We ran DFT-PBEsol on Y2RhSi3 (space group P63/mmc) (r2SCAN structure) and found that its ρλ along the a axis at constant λ is 32.7 ×10⁻¹⁶ Ω m², its product of bulk resistivity and electron mean free path for current along c, with constant mean free path is 27.4 ×10⁻¹⁶ Ω m² and its product of bulk resistivity and electron mean free path ρ0λ (constant λ, conductivity averaged over directions) is 30.7 ×10⁻¹⁶ Ω m².

When the tetragonal (P42/nmc) phase of Hf0.5Zr0.5O2 doped with Ga on 6.25% of cation sites, with 1.56% of the O sites vacant for charge compensation (coherent with the (001) plane of the polar phase at 0% biaxial strain, in its own most stable orientation, one SQS supercell (Hf15Zr15Ga2O63)) is calculated with DFT-PBEsol (remark: the same calculation in r2SCAN+rVV10 missed its lab check; the tetragonal cell is distorted, and is tetragonal only on average), the average clamped static dielectric constant is 41.7, the static κ normal to the film at fixed strain, in-plane fourfold axis is 50.9, the lowest principal clamped static permittivity ε^S is 20.0, the intermediate principal component of the static permittivity tensor (clamped) is 50.1 and the maximum principal static dielectric constant, strain-clamped is 55.0.

When an unsupported 6-cation-layer (010) slab cleaved from ferroelectric o-HfO2 (Pca21) (P ∥ c, 1 HCl(ads) per face, 26 Å² cell) is calculated with r2SCAN+rVV10 (remark: not checked against measurements), the surface excess stress parallel to the cell edge of length 5.04 Å (positive values indicate tension) is -2.33 N/m, the surface stress perpendicular to the 5.04 Å cell edge (tensile positive) is -0.71 N/m and the surface shear stress magnitude along the 5.04 Å cell vector is 0.85 N/m.

When the aqueous conversion of [Si(C3H2O4)(OH)4]²⁻ (trigonal bipyramidal, singlet, ligand bound by 1 carboxyl O) to [SiO(C3H2O4)(OH)2]²⁻ (tetrahedral, singlet, ligand bound by 1 carboxyl O) (balanced by liquid water; ligand, in any protonation state: malonate) is calculated with LC-ωPBE-D3(BJ)/SMD//B3LYP-D4 with no outer waters (remark: not checked against measurements), the standard Gibbs energy change (ΔG°, 25 °C) is 23.0 kJ/mol.

When Al(C2H5)3I(ads) + TiI3(ads) → Al(C2H5)2I(ads) + Ti(C2H5)I3(ads) on Al-terminated γ-TiAl(110) is calculated with optB88-vdW//rev-vdW-DF2 (remark: this method puts whole depositions too far uphill), the reaction energy with each species adsorbed separately is -0.39 eV.

When the reaction SiH2Cl2* → SiHCl2* + H* on Si-terminated CoSi2(111) precovered with 5.4 SiCl per nm² (1.12 nm² of surface per periodic cell) is calculated with r2SCAN+rVV10//rev-vdW-DF2 (remark: the same calculation in rev-vdW-DF2 missed its lab check on clean surfaces' barriers), the intrinsic activation energy of the surface step, from the adsorbed reactant is 0.70 eV, the reverse activation barrier from the separately adsorbed products is 1.17 eV and the transition-state energy referenced to the vapour-phase reactant is 0.19 eV.

We ran B2GP-PLYP-D3(BJ)//ωB97X-D3(BJ) on dissociative electron capture by gaseous CH3CF3 to give CH3CF2 + F⁻ (parent molecule: 1,1,1-trifluoroethane) (remark: not checked against measurements) and found that its thermochemical threshold at 0 K is 1.97 eV.

We ran DFT-r2SCAN on magnesium replacing boron in BN (space group F-43m) (charge -1, atom: B with 4 N at 1.50 to 1.59 Å, 2.6 Å from the defect) and found that its B Bader charge q (ground state) is 2.20 e and its change in B Bader charge relative to the perfect crystal is 0.01 e.